Relaxed structures from a DFT study of Al on Ge's site next to As on Ge's site in GeO2 (P42/mnm)

They can include metastable forms and reference structures, such as a clean host or a free molecule. Learned potentials proposed many of the starting structures, and made any amorphous part.

A periodic cell (AlAsGe46O96), relaxed in HSE06:
144
Lattice="0 8.8155 8.5845 8.8155 0 -8.5845 0 8.8155 -8.5845" pbc="T T T"
O 7.451 7.452 -14.254
O 7.968 9.678 -12.873
O 7.447 7.448 -11.495
O 5.759 10.155 -11.451
Ge 4.406 8.817 -11.442
O 7.463 11.868 -11.445
O 7.955 5.268 -10.021
Ge 6.611 6.612 -10.012
O 5.268 7.955 -10.021
O 3.558 9.665 -10.015
O 7.952 9.653 -10.026
Ge 6.606 11.02 -10.017
O 5.255 12.358 -10.021
O 7.966 14.073 -10.016
O 7.466 3.061 -8.584
O 5.758 5.759 -8.59
O 3.061 7.466 -8.584
O 7.464 7.465 -8.59
Ge 4.408 8.815 -8.58
O 5.757 10.162 -8.584
O 7.464 11.863 -8.588
Ge 8.805 13.233 -8.576
Ge 6.613 2.2 -7.154
O 5.262 3.555 -7.155
O 3.555 5.262 -7.155
O 7.959 5.264 -7.153
Ge 2.199 6.613 -7.154
O 5.263 7.96 -7.153
O 3.556 9.667 -7.152
O 7.961 9.668 -7.155
Ge 2.204 11.019 -7.163
Ge 6.61 11.024 -7.154
O 7.968 14.071 -7.153
Al 6.611 15.427 -7.171
O 7.955 0.843 -7.144
Ge 6.611 6.612 -7.149
O 0.843 7.955 -7.144
O 5.268 12.38 -7.144
Ge 8.809 13.23 -5.753
O 5.759 1.349 -5.72
O 3.057 3.057 -5.716
O 7.464 3.058 -5.724
Ge 4.409 4.409 -5.724
O 1.349 5.76 -5.72
O 5.758 5.759 -5.72
O 3.058 7.464 -5.724
O 7.464 7.465 -5.72
Ge 0 8.816 -5.716
Ge 4.408 8.815 -5.72
Ge 8.814 8.814 -5.724
O 1.35 10.166 -5.726
O 5.759 10.165 -5.724
O 3.057 11.873 -5.726
O 7.463 11.874 -5.72
Ge 4.407 13.223 -5.716
O 5.771 14.587 -5.67
Ge 2.204 2.204 -4.292
Ge 6.609 2.209 -4.293
O 5.261 3.554 -4.293
O 3.554 5.261 -4.293
O 7.964 5.259 -4.289
Ge 2.209 6.609 -4.293
Ge 6.611 6.612 -4.281
O 0.862 7.968 -4.288
O 5.259 7.964 -4.289
O 3.553 9.67 -4.29
O 7.962 9.669 -4.293
Ge 2.204 11.019 -4.301
Ge 6.614 11.015 -4.293
O 0.854 12.369 -4.29
O 5.255 12.361 -4.288
O 3.545 14.071 -4.288
O 7.93 14.109 -4.294
As 6.611 15.427 -4.323
O 5.293 16.745 -4.294
O 3.054 3.054 -2.867
Ge 0.001 4.407 -2.858
Ge 4.412 4.412 -2.861
O 1.34 5.759 -2.866
O 5.759 5.759 -2.857
O 3.053 7.464 -2.861
O 7.464 7.464 -2.857
Ge 0.023 8.839 -2.869
Ge 4.407 8.816 -2.855
Ge 8.811 8.811 -2.861
O 1.355 10.171 -2.861
O 5.759 10.17 -2.861
O 3.052 11.868 -2.861
O 7.464 11.883 -2.866
Ge 0.001 13.222 -2.855
Ge 4.384 13.2 -2.869
O 1.355 14.575 -2.861
O 5.775 14.591 -2.911
O 3.068 16.279 -2.866
Ge 2.204 2.204 -1.424
O 0.85 3.558 -1.43
O 3.542 5.255 -1.437
Ge 2.204 6.606 -1.432
Ge 6.611 6.612 -1.401
O 0.837 7.952 -1.442
O 5.257 7.966 -1.432
O 3.553 9.67 -1.427
O 7.968 9.681 -1.437
Ge 2.204 11.019 -1.425
Ge 6.617 11.019 -1.432
O 0.855 12.368 -1.427
O 5.271 12.386 -1.442
O 3.57 14.087 -1.442
Ge 2.203 15.433 -1.432
O 0.865 16.784 -1.437
O 1.345 1.345 0
O 3.062 3.062 0
Ge 0 4.408 0.004
Ge 4.437 4.438 -0.003
O 1.346 5.757 0
O 5.753 5.753 -0.006
O 3.048 7.465 -0.003
O 7.47 7.47 -0.006
Ge 0 8.816 -0.002
Ge 4.417 8.806 0.009
Ge 8.785 8.785 -0.003
O 1.347 10.162 -0.004
O 5.759 10.176 -0.003
O 3.061 11.876 -0.004
Ge 4.407 13.223 -0.002
O 1.36 14.574 -0.003
O 0.852 3.556 1.433
O 3.564 5.269 1.441
Ge 2.208 6.61 1.431
O 0.852 7.961 1.43
O 5.255 7.968 1.431
O 3.542 9.681 1.425
Ge 2.204 11.019 1.431
O 0.865 12.358 1.425
Ge 4.414 8.809 2.832
Ge -0.001 4.408 2.864
O 1.349 5.759 2.861
O 3.058 7.464 2.865
O 1.351 10.166 2.868
Ge 2.199 6.614 4.291
O 0.853 7.962 4.292
O 3.576 9.647 4.284
O 0.832 12.392 4.284
O 1.353 10.169 5.718

A periodic cell (AlAsGe46O96), relaxed in DD-r2SCAN (24.9% exact exchange):
144
Lattice="0 8.7384 8.5328 8.7384 0 -8.5328 0 8.7384 -8.5328" pbc="T T T"
O 7.389 7.39 -14.165
O 7.857 5.25 -12.8
O 5.249 7.859 -12.8
O 7.895 9.595 -12.794
O 7.384 7.385 -11.425
Ge 4.366 8.741 -11.372
O 5.706 10.064 -11.381
O 7.4 11.767 -11.376
O 7.882 5.225 -9.96
O 5.224 7.883 -9.96
O 3.523 9.584 -9.953
O 7.879 9.571 -9.965
Ge 6.548 10.923 -9.955
O 5.21 12.247 -9.96
O 7.893 13.952 -9.956
Ge 6.553 6.554 -9.949
O 7.403 3.037 -8.532
Ge 8.737 4.37 -8.528
O 5.705 5.706 -8.537
O 3.036 7.404 -8.532
O 7.401 7.402 -8.537
Ge 4.369 8.739 -8.528
O 5.703 10.071 -8.532
O 7.401 11.762 -8.535
Ge 8.728 13.118 -8.524
O 7.882 0.839 -7.1
Ge 6.554 2.181 -7.11
O 5.218 3.522 -7.111
O 3.521 5.219 -7.111
O 7.887 5.22 -7.109
Ge 2.18 6.555 -7.11
Ge 6.553 6.554 -7.104
O 0.838 7.883 -7.1
O 5.219 7.888 -7.109
O 3.521 9.586 -7.108
O 7.888 9.587 -7.111
Ge 2.184 10.923 -7.118
Ge 6.552 10.928 -7.11
O 5.224 12.269 -7.1
O 7.896 13.95 -7.109
Al 6.553 15.293 -7.129
O 5.706 1.335 -5.684
O 3.032 3.033 -5.682
O 7.401 3.034 -5.688
Ge 4.37 4.371 -5.688
Ge 8.737 4.37 -5.685
O 1.334 5.707 -5.684
O 5.705 5.706 -5.685
O 3.033 7.402 -5.688
O 7.401 7.402 -5.685
Ge -0.001 8.739 -5.681
Ge 4.369 8.738 -5.685
Ge 8.737 8.738 -5.688
O 1.335 10.075 -5.69
O 5.705 10.074 -5.688
O 3.032 11.772 -5.69
O 7.401 11.773 -5.684
Ge 4.368 13.108 -5.681
Ge 8.732 13.114 -5.717
O 5.717 14.457 -5.632
Ge 2.184 2.185 -4.266
Ge 6.551 2.19 -4.266
O 5.217 3.521 -4.266
O 3.519 5.218 -4.266
O 7.891 5.216 -4.263
Ge 2.189 6.552 -4.266
Ge 6.553 6.554 -4.254
O 0.856 7.896 -4.262
O 5.215 7.892 -4.263
O 3.519 9.588 -4.263
O 7.889 9.588 -4.266
Ge 2.184 10.923 -4.273
Ge 6.555 10.919 -4.266
O 0.849 12.258 -4.263
O 5.211 12.251 -4.262
O 3.512 13.951 -4.262
As 6.553 15.293 -4.297
Ge 0.02 8.76 -2.851
Ge 4.347 13.087 -2.851
O 5.722 14.462 -2.893
O 3.029 3.03 -2.849
Ge 0.001 4.367 -2.84
Ge 4.372 4.373 -2.843
O 1.324 5.707 -2.849
O 5.705 5.706 -2.839
O 3.028 7.401 -2.843
O 7.401 7.402 -2.839
Ge 4.368 8.739 -2.837
Ge 8.734 8.735 -2.843
O 1.34 10.079 -2.843
O 5.706 10.079 -2.843
O 3.028 11.768 -2.843
O 7.4 11.783 -2.849
Ge 0 13.107 -2.838
O 1.34 14.445 -2.843
O 3.043 16.14 -2.848
Ge 2.184 2.185 -1.416
O 0.845 3.524 -1.421
O 3.507 5.211 -1.428
Ge 2.184 6.549 -1.423
Ge 6.553 6.554 -1.392
O 0.831 7.88 -1.432
O 5.213 7.894 -1.423
O 3.519 9.589 -1.417
O 7.896 9.6 -1.428
Ge 2.184 10.923 -1.416
Ge 6.558 10.923 -1.423
O 0.849 12.258 -1.417
O 5.227 12.276 -1.432
O 3.537 13.967 -1.432
Ge 2.184 15.298 -1.423
O 0.861 16.636 -1.428
O 1.33 1.331 0.001
O 3.037 3.038 0.001
Ge 4.395 4.396 -0.002
O 1.331 5.704 0.001
O 5.698 5.699 -0.008
O 3.023 7.402 -0.003
O 7.408 7.409 -0.008
Ge 0 8.739 -0.001
Ge 4.379 8.729 0.009
Ge 8.711 8.712 -0.002
O 1.332 10.071 -0.004
O 5.705 10.084 -0.003
O 3.036 11.775 -0.004
Ge 4.368 13.107 -0.001
O 1.345 14.444 -0.003
O 0.847 3.522 1.425
O 3.53 5.225 1.433
Ge 2.188 6.553 1.423
O 0.847 7.889 1.422
O 5.21 7.897 1.423
O 3.508 9.599 1.417
Ge 2.184 10.923 1.423
O 0.859 12.248 1.417
O 1.334 5.706 2.844
O 3.034 7.402 2.849
Ge 4.374 8.733 2.816
O 1.336 10.075 2.851
Ge 2.179 6.556 4.266
O 0.848 7.89 4.267
O 3.54 9.567 4.259
O 0.827 12.28 4.259
O 1.338 10.078 5.684

A periodic cell (AlAsGe46O96), relaxed in r2SCAN:
144
Lattice="0 8.8232 8.6103 8.8232 0 -8.6103 0 8.8232 -8.6103" pbc="T T T"
O 7.459 7.46 -14.304
O 7.973 9.687 -12.911
O 7.456 7.458 -11.525
Ge 4.408 8.826 -11.475
O 5.762 10.164 -11.484
O 7.471 11.88 -11.479
O 7.961 5.274 -10.05
O 5.273 7.961 -10.05
O 7.957 9.663 -10.055
O 5.26 12.368 -10.051
Ge 6.617 6.618 -10.04
O 3.559 9.676 -10.044
Ge 6.611 11.03 -10.046
O 7.971 14.087 -10.046
O 7.474 3.065 -8.609
Ge 8.822 4.412 -8.605
O 5.762 5.763 -8.614
O 3.064 7.475 -8.609
O 7.472 7.473 -8.614
Ge 4.411 8.823 -8.605
O 5.76 10.17 -8.609
O 7.472 11.875 -8.613
Ge 8.812 13.246 -8.601
O 7.96 0.846 -7.165
Ge 6.618 2.202 -7.175
O 5.267 3.557 -7.175
O 3.556 5.268 -7.175
O 7.965 5.27 -7.174
Ge 2.201 6.619 -7.175
Ge 6.617 6.618 -7.169
O 0.845 7.961 -7.165
O 5.269 7.966 -7.174
O 3.557 9.677 -7.172
O 7.966 9.678 -7.175
Ge 2.205 11.029 -7.183
Ge 6.615 11.034 -7.175
O 5.273 12.39 -7.165
O 7.972 14.086 -7.175
Al 6.617 15.441 -7.194
Ge 8.817 13.241 -5.77
O 5.763 1.35 -5.736
O 3.06 3.061 -5.733
O 7.471 3.063 -5.74
Ge 4.412 4.413 -5.74
Ge 8.822 4.412 -5.736
O 1.349 5.763 -5.736
O 5.762 5.763 -5.736
O 3.061 7.472 -5.74
O 7.472 7.473 -5.736
Ge 0 8.824 -5.733
Ge 4.412 8.823 -5.736
Ge 8.821 8.822 -5.74
O 1.35 10.174 -5.742
O 5.762 10.173 -5.74
O 3.06 11.885 -5.742
O 7.471 11.886 -5.736
Ge 4.411 13.235 -5.733
O 5.774 14.599 -5.693
Ge 2.205 2.206 -4.304
Ge 6.615 2.211 -4.305
O 5.266 3.556 -4.305
O 3.555 5.267 -4.305
O 7.969 5.266 -4.301
Ge 2.21 6.616 -4.305
Ge 6.617 6.618 -4.292
O 0.863 7.974 -4.301
O 5.265 7.97 -4.301
O 3.554 9.68 -4.302
O 7.967 9.679 -4.305
Ge 2.205 11.029 -4.313
Ge 6.619 11.025 -4.305
O 0.856 12.379 -4.302
O 5.261 12.371 -4.301
O 3.547 14.085 -4.301
O 7.938 14.12 -4.307
As 6.617 15.441 -4.338
O 5.295 16.762 -4.307
O 3.057 3.059 -2.874
Ge 0.002 4.409 -2.865
Ge 4.415 4.416 -2.868
O 1.339 5.763 -2.874
O 5.762 5.763 -2.864
O 3.056 7.472 -2.869
O 7.471 7.473 -2.865
Ge 0.022 8.846 -2.877
Ge 4.41 8.824 -2.863
Ge 8.819 8.82 -2.869
O 1.354 10.179 -2.869
O 5.763 10.178 -2.869
O 3.056 11.88 -2.869
O 7.471 11.895 -2.874
Ge 0 13.234 -2.863
Ge 4.388 13.212 -2.877
O 1.354 14.587 -2.869
O 5.777 14.601 -2.915
O 3.071 16.295 -2.874
Ge 2.205 2.206 -1.428
O 0.852 3.56 -1.433
O 3.544 5.261 -1.44
Ge 2.205 6.612 -1.436
Ge 6.617 6.618 -1.405
O 0.839 7.958 -1.445
O 5.262 7.972 -1.435
O 3.554 9.68 -1.43
O 7.974 9.691 -1.441
Ge 2.205 11.029 -1.429
Ge 6.622 11.029 -1.436
O 0.856 12.378 -1.43
O 5.277 12.396 -1.445
O 3.571 14.101 -1.445
Ge 2.205 15.447 -1.436
O 0.866 16.798 -1.441
O 1.344 1.345 0.001
O 3.066 3.067 0.001
Ge 4.44 4.442 -0.002
O 1.346 5.761 0.001
O 5.757 5.758 -0.003
O 3.051 7.473 -0.002
O 7.476 7.477 -0.003
Ge 0 8.824 -0.001
Ge 4.421 8.813 0.01
Ge 8.793 8.794 -0.002
O 1.346 10.17 -0.004
O 5.762 10.183 -0.002
O 3.064 11.888 -0.004
Ge 4.41 13.235 -0.001
O 1.359 14.586 -0.002
O 0.853 3.558 1.438
O 3.565 5.274 1.445
Ge 2.209 6.616 1.436
O 0.854 7.967 1.435
O 5.262 7.973 1.436
O 3.544 9.691 1.43
Ge 2.205 11.029 1.436
O 0.866 12.368 1.43
Ge 4.417 8.818 2.84
O 1.349 5.763 2.87
O 3.061 7.472 2.874
O 1.35 10.174 2.877
Ge 2.2 6.62 4.305
O 0.855 7.968 4.306
O 3.576 9.658 4.298
O 0.834 12.4 4.298
O 1.353 10.177 5.736
